[DFT-r2SCAN] Mg2LaPt2 (I4/mmm), (100) surface, 4.1 Å film: work function = 3.41 eV
[DFT-HSE06] HfZr3VN5 (I4mm), (110) surface, 6.7 Å film (remark: not the ground state): work function = 2.14 eV
[DFT-r2SCAN] CaMgNi2In4 (Amm2), (010) surface, 8.4 Å film: work function = 3.87 eV
[DFT-r2SCAN] Mg3Sc4Al (P4/mmm), (110) surface, 7.4 Å film: work function = 3.91 eV
[r²SCAN+SOC] TiRu4Ge3 (I4/mmm), (100) surface, 6.4 Å film: work function = 4.68 eV
[DFT-HSE06] PtAg8 (I4/mmm), (001) surface, 8.0 Å film: work function = 4.21 eV
[DFT-HSE06] Fe3Ir (Pmmn), (100) surface, 6.0 Å film (remark: doubtful: the result may owe much to the strain of another method's geometry): work function = 4.89 eV
[DFT-r2SCAN] Rb4Hg2O (C2/m), (110) surface, 12.3 Å film: work function = 1.84 eV